First-principles data

With r2SCAN+D3(BJ), we obtain for a neutral missing Zn atom (site 1 of 2) in PdZn3 (space group I4/mmm) (36-atom cell, Zn-rich) a formation energy of 1.2 eV.
Calculations on neutral interstitial N in Pd9Au2Zn (space group P4/mmm) (24-atom cell, from the pure elements) with DFT-HSE06 (remark: doubtful: it includes the strain energy of another functional's geometry) yield a formation energy of 1.4 eV.
With rVV10, we obtain for a neutral native Sn interstitial in TiSnTaS6 (space group Cm) (27-atom cell, from the pure elements) a formation energy of 0.7 eV.
With DFT-r2SCAN, we obtain for a neutral native Ga interstitial in Ba6GaSb2 (space group P31m) (27-atom cell, from the pure elements) a formation energy of -0.8 eV.